LaRhSi3 (space group I4mm) by r2SCAN meta-GGA => volume 18 Å^3/atom
monoclinic Ag8Cd4FeSn3Se12S4 (space group Cm, #8) by r²SCAN+rVV10 => volume 26 Å^3/atom
orthorhombic Y2Rh2Al (space group Immm, #71) by r2SCAN meta-GGA => volume 20 Å^3/atom
monoclinic RbTaSBr4 (space group C2, #5) by HSE06+D3 => volume 29 Å^3/atom